* cluster of 3 platinum atoms on hydroxylated monoclinic HfO2(-111) with terminal and bridging OH densities of 2.3 and 2.3 per nm², lowest form found, unreacted with the surface: rev-vdW-DF2 (remark: the same calculation in r2SCAN+rVV10 missed its lab check; the program warned about an electronic state) per-atom atomisation energy of the adsorbed cluster into gas-phase atoms, leaving the clean slab 3.96 eV
* α-Si3N4 (P31c), Ca on Si's site, on the 6c site with 4 N neighbours at a mean 1.74 Å: HSE06 hybrid DFT (remark: a charge may not be stable; the host's gap may be too narrow) E(0/-) - E_VBM 1.04 eV, E_CBM - E(0/-) 5.10 eV